With r²SCAN, we obtain for Na2Li3SbO5 in Cm an energy of mixing from Li5SbO5 and Na5SbO5 in the C2/m structure of 59.10 meV/atom.
Calculations on a (010) slab of CaBi2O4 in Fdd2 (8.9 Å thick film) with SOGGA (remark: doubtful: it includes the strain energy of another functional's geometry) yield a surface energy of 0.51 J/m2.
With r2SCAN+D3(BJ)-ATM, we obtain for Sr5Cu2O8 in I4/mmm a calculated widest gap near the Fermi level of 0.820 eV and a calculated gap between filled and empty levels of 0.820 eV.
Calculations on a (100) slab of Ti4CoCu3 in I4mm (8.6 Å thick film) with HSE06 yield a density of states within about 0.2 eV of the Fermi level of 0.533 states/eV per atom.
Calculations on a nanosheet of Nb3VTe8 with r2SCAN+rVV10 (remark: not the ground state; doubtful) yield a work function of 4.84 eV.
Calculations on a (100) slab of BaCuSn3 in I4mm (7.3 Å thick film) with r²SCAN (remark: doubtful) yield a density of states within about 0.2 eV of the Fermi level of 0.483 states/eV per atom.
With HSE06, we obtain for a P-on-Te substitution (site 1 of 2) in BaIn2Te4 in Cccm (1 out of 16) a calculated widest gap near the Fermi level of 0.931 eV, a calculated gap between filled and empty levels of 0.931 eV, a net spin moment of the cell of 1 μB and a largest spin moment on one atom of 0.526 μB.
With HSE06, we obtain for a (100) slab of ordered AlAs0.2Sb0.8 in Imm2 (6.4 Å thick film) a calculated smallest direct gap of 0.834 eV.